transition state for B diffusion into Mo(110), 1.8 × 10¹⁴ B atoms/cm², between the preferred subsurface site in the top 2.15 Å and the preferred site 2.15–4.3 Å deep by rev-vdW-DF2 => vertical position of B above the clean surface's outermost atoms -2.70 Å, minimum B–Mo interatomic distance 2.11 Å, atoms-in-molecules (AIM) charge of boron -0.73 e
subsurface B_i beneath Co/Si-terminated CoSi(100), B areal density 1.3 nm⁻², energetically preferred site in the top 2.15 Å of the solid by rev-vdW-DF2 (remark: a host atom moved far off its site; metastable, as a structure with a displaced host atom lies lower) => vertical position of B above the clean surface's outermost atoms -0.43 Å, minimum B–Co interatomic distance 1.86 Å, minimum B–Si interatomic distance 2.09 Å, atoms-in-molecules (AIM) charge of boron -0.52 e
B substituting for one Rh atom at a depth of 5.2 Å in Rh(110), optimized geometry has B off its nominal site by rev-vdW-DF2 => vertical position of B above the clean surface's outermost atoms -4.52 Å, B displacement from the ideal lattice site 1.03 Å, minimum B–Rh interatomic distance 2.08 Å, atoms-in-molecules (AIM) charge of boron 0.29 e, maximum host-atom displacement 0.07 Å
one boron atom incorporated on the molybdenum sublattice of tetragonal MoSi$_2$ at 1.1 Å below the silicon-terminated (112) face, optimized geometry has B off its nominal site by rev-vdW-DF2 (remark: metastable, as a structure with a displaced host atom lies lower) => vertical position of B above the clean surface's outermost atoms -1.85 Å, B displacement from the ideal lattice site 1.09 Å, minimum B–Si interatomic distance 2.04 Å, minimum B–Mo interatomic distance 2.31 Å, atoms-in-molecules (AIM) charge of boron -1.36 e, maximum host-atom displacement 1.19 Å
B_Si defect in the topmost plane of the Si-terminated (021) surface of ZrSi$_2$, axes c < a < b by rev-vdW-DF2 => vertical position of B above the clean surface's outermost atoms -0.49 Å, B displacement from the ideal lattice site 0.52 Å, minimum B–Si interatomic distance 1.95 Å, atoms-in-molecules (AIM) charge of boron -1.44 e, maximum host-atom displacement 0.11 Å
B in place of one Al atom 1.1 Å below the Al-terminated Al3Ta(110) surface by rev-vdW-DF2 => vertical position of B above the clean surface's outermost atoms -1.09 Å, B displacement from the ideal lattice site 0.04 Å, minimum B–Ta interatomic distance 2.58 Å, minimum B–Al interatomic distance 2.66 Å, atoms-in-molecules (AIM) charge of boron -1.00 e, maximum host-atom displacement 0.14 Å